{"formula": "the aqueous cleavage of the Si-Cl bond of Si(OSiH3)(OH)2-Cl (a cluster model of SiO2 with leftover Cl) by HF2⁻", "case": "3 further explicit waters, etchant at 1 mol/L, associative path", "xc": "r2SCAN-D4/SMD//B3LYP-D4", "remark": "this method missed its lab check", "ΔGRC relative to isolated reactants (T = 25 °C) [kJ mol⁻¹]": -4.8, "relative Gibbs energy of TS1 (Si-F formation, 25 °C, separated reactants taken as zero) [kJ mol⁻¹]": 24.0, "free energy of the adduct intermediate relative to the isolated reactants at 25 °C [kJ mol⁻¹]": -6.3, "Gibbs free energy change ΔG on going from the separated reactants to the second TS (Si–Cl scission) at 25 °C [kJ mol⁻¹]": -1.0, "G(product complex) − G(separated reactants) at 25 °C [kJ mol⁻¹]": -68.0}
{"formula": "the Σ67 (337)[1-10] symmetric tilt grain boundary in fcc Cu", "xc": "LAK + Landauer transport", "remark": "the same calculation in r2SCAN missed its lab check; a lower structure may exist; may depend on the cell's size; the boundary changed form in its last relaxation", "resistance-area product [fΩ m²]": 0.0960, "electron reflection coefficient R (mean) [%]": 9.78, "area-normalized Landauer conductance [×10¹⁵ S/m²]": 1.019}